formula & symmetry & theory & result & observed \\
\hline
La2GaGe2 & C2/m, monoclinic & r2SCAN+rVV10 & ρ_calc 6.56 g/cc; energy relative to the most stable decomposition products 19 meV per atom; E_coh per atom 4.81 eV per atom; N(EF) 0.26 per eV per atom & - \\
Co2Ge & Pnma, orthorhombic & r2SCAN & ρ_calc 9.30 g/cc; energy relative to the most stable decomposition products 81 meV per atom; E_coh per atom 4.43 eV per atom; N(EF) 0.58 per eV per atom & Co2Ge (hexagonal, P63/mmc): density = 8.91 g/cm³ \\
Th2SI2 & R-3m & optB88-vdW & ρ_calc 7.71 g/cc; energy relative to the most stable decomposition products -10 meV per atom; N(EF) 0.53 per eV per atom & - \\
TlBiSe2 & R-3m, rhombohedral & r2SCAN+rVV10 & ρ_calc 8.05 g/cc; energy relative to the most stable decomposition products -48 meV per atom; E_coh per atom 3.08 eV per atom & - \\
MgZn2Se3 & Cmc21, orthorhombic & r2SCAN & ρ_calc 4.53 g/cc; energy relative to the most stable decomposition products 12 meV per atom; E_coh per atom 3.09 eV per atom & - \\
K2BaBi3O9 & P-3m1 & r2SCAN+rVV10 & ρ_calc 7.24 g/cc; energy relative to the most stable decomposition products -5 meV per atom; E_coh per atom 4.10 eV per atom; N(EF) 0.05 per eV per atom & - \\
Y3Bi2Te & P-3m1, trigonal & r2SCAN+rVV10 & ρ_calc 7.37 g/cc; energy relative to the most stable decomposition products 8 meV per atom; E_coh per atom 4.73 eV per atom; N(EF) 0.31 per eV per atom & - \\
Mg3MnTe4 & P-3m1, trigonal & r2SCAN & ρ_calc 5.09 g/cc; energy relative to the most stable decomposition products 67 meV per atom; E_coh per atom 3.06 eV per atom & - \\
ZrTi3N4 & Cmmm & PBEsol & ρ_calc 6.06 g/cc; energy relative to the most stable decomposition products 49 meV per atom; N(EF) 0.41 per eV per atom & - \\
KAu3Ge2 & Cmcm, orthorhombic & r2SCAN & ρ_calc 9.52 g/cc; energy relative to the most stable decomposition products 46 meV per atom; E_coh per atom 3.32 eV per atom; N(EF) 0.27 per eV per atom & - \\
MgZr2N3 & Immm, orthorhombic & r2SCAN & ρ_calc 5.94 g/cc; energy relative to the most stable decomposition products 19 meV per atom; E_coh per atom 6.30 eV per atom; N(EF) 0.20 per eV per atom & - \\
Cr2Ru & Fd-3m, cubic & r2SCAN & ρ_calc 9.40 g/cc; energy relative to the most stable decomposition products 218 meV per atom; E_coh per atom 4.21 eV per atom; N(EF) 0.77 per eV per atom & - \\